DFT results

wurtzite AlN (P6<sub>3</sub>mc, no. 186), Mo substitutional on Al, charge -1, spin 2, about C1 symmetry, nucleus: Al with 4 N at 1.86 to 1.91 Å, 3.17 Å from the atom with the most spin; PBEsol on HSE06 geometries (remark: the isotropic part lacks core polarization); isotropic ²⁷Al hyperfine coupling a 7.69 MHz; axial ²⁷Al hyperfine coupling b (A∥ = a + 2b) 0.49 MHz
wurtzite-structure ZnO(0001), hydroxylated, with a bridging OH density of 5.6 nm⁻², reaction O-H* + BCl3 → O-BCl2* + HCl (first ligand exchange), A<sub>cell</sub> = 1.08 nm²; rev-vdW-DF2//r2SCAN+rVV10 (remark: not checked against measurements; includes a rearrangement of the surface; other bonds change too; the polar slab has an unscreened field); adsorption energy before reaction (negative if bound) -2.53 eV
clean alpha-Al<sub>2</sub>O<sub>3</sub> (1-102), etch step CH3F(g) → CH3 (on 1 O) + F (on 1 Al) (CH3F breaking its C-F bond), A<sub>cell</sub> = 1.22 nm²; r2SCAN+rVV10 (remark: charges from the smooth valence density); Bader charge of the reacting Al atom at the transition state 2.52 e; Bader charge of the reacting O atom at the transition state -1.51 e; Bader charge of the reacting C atom at the transition state 0.02 e; Bader charge of the reacting F atom at the transition state -0.75 e
bare (101)-oriented anatase TiO<sub>2</sub> substrate, ordered monolayer of the carboxylic acid C7H5F9O2 (R-COOH → RCOO* + H*, R = 1H,1H,2H,2H-perfluorohexyl, H* on a surface anion), 2.07 molecules/nm², 2 per cell; BEEF-vdW on rev-vdW-DF2 geometries (remark: not checked against measurements); reaction energy per molecule (from the uncoated surface and the gas, negative if favourable) -1.39 eV
reaction Ru(acac)3* → Ru(CH3C(O)CC(CH3)O)(acac)2* + H* on Al-terminated RuAl(100) precovered with 14.9 Al per nm², 1.61 nm² cell, acac: acetylacetonate; optB88-vdW//rev-vdW-DF2 (remark: the same calculation in rev-vdW-DF2 missed its lab check on clean surfaces' barriers; the barrier may be far too high, as the path may not begin at the reactant's lowest pose; the layer is metastable; the barrier may be too low, as DFT didn't follow the whole path); activation barrier from the adsorbed reactant 1.93 eV; energy of the transition state relative to the gas-phase reactant -2.34 eV
a shorted capacitor of tetragonal (P4mm) KNbO3 (001) between Rh(001) electrodes, 16 cation planes thick, ending in NbO2 below and KO above, fcc Rh strained to fit the film, abrupt single-domain model, polarized toward the top interface, reached by spontaneous reversal from the opposite polarity; r2SCAN+rVV10 (remark: the same calculation in HSE06 missed its lab check; a band edge is near the Fermi level in r2SCAN+rVV10, so carriers may spill into the film); electron barrier (interface that the polarization points away from) 0.21 eV; electron barrier (interface that the polarization points toward) 0.12 eV; hole barrier (interface that the polarization points away from) 1.77 eV; hole barrier (interface that the polarization points toward) 1.86 eV
β-Si<sub>3</sub>N<sub>4</sub>(0001) with respective NH<sub>2</sub> and NH surface densities of 6.0 and 6.0 nm⁻², reaction N-Zr(C5H5)(NMe2)2* + N2H4 → N-Zr(C5H5)(NMe2)(NHNH2)* + HNMe2 (co-reactant's ligand exchange; following N-H* + ZrCp(NMe2)3 → N-Zr(C5H5)(NMe2)2* + HNMe2; the grafted Zr is bonded to one NH of the surface), A<sub>cell</sub> = 1.50 nm²; RPBE//r2SCAN+rVV10 (remark: not checked against measurements); adsorption energy before reaction (negative if bound) 0.05 eV; reaction energy (from the separated reactants to the separated products) -0.20 eV; reaction energy (from the separated reactants to the separated products, at the best site found) -0.57 eV; reaction energy (from the separated reactants to the adsorbed products, before desorption) 0.61 eV; desorption energy of the gaseous product -0.81 eV
process H<sub>2</sub>O + Si(OH)<sub>3</sub>(CF<sub>3</sub>) → CHF<sub>3</sub> + Si(OH)<sub>4</sub> in the aqueous phase, purely implicit solvation in pure water, undissociated molecules at 1 M; ωB97M-V/C-PCM//B3LYP-D4 (remark: checked against only a few measurements); Gibbs energy of reaction at 25 °C -136.5 kJ/mol
HCN(ads) → CN(ads) + H(ads) on Ir(111) with a preadsorbed CN density of 6.8 nm⁻², slab cell with a surface area of 1.03 nm²; optB88-vdW//rev-vdW-DF2 (remark: the same calculation in rev-vdW-DF2 missed its lab check on clean surfaces' barriers; the layer rearranges into a higher form than its reference, and a lower one may exist; the barrier may be too high, as the path starts above the reactants' lowest state; the search may have missed a lower arrangement of the layer); reverse activation barrier from the separately adsorbed products 0.54 eV
C on O's site with added H near the interface of amorphous Al2O3 on β-Ga2O3(-201), 0.8 Å into the β-Ga2O3 from interface 1; HSE06 (remark: one site in one model; the passivant doesn't stay bonded at the defect; the defect moves or rebonds away from this site); net spin moment (charge state +7) 0.00 μB
hydrolytic Si–O bond scission by water alone in aqueous SiF<sub>3</sub>-OTi(OH)<sub>3</sub> (a molecular model of titanium silicate), microsolvated by 3 additional waters, in pure water, associative channel; ωB97M-V/SMD//B3LYP-D4 (remark: this method missed its lab check; the vibrations don't confirm a saddle; includes the metal's uptake of water; the metal may hold too few waters; forms with a further bridge, which can be much lower, were left out); electronic energy of the third transition state relative to the separated reactants (Si-O breaks) -23.4 kJ/mol
isolated Mg atom adsorbed at the B-type ledge of Pd(111) (triangular microfacet geometry); transition-state theory on r2SCAN+rVV10 with PBEsol's prefactor (remark: this method missed its lab check on barriers; the slab's magnetism may be an artefact); rate per path of descending the step by a hop (25 °C) 150 s⁻¹; rate per path of descending the step by a hop (100 °C) 18000 s⁻¹; rate per path of descending the step by a hop (250 °C) 4.1e+06 s⁻¹; rate per path of descending the step by a hop (400 °C) 8.6e+07 s⁻¹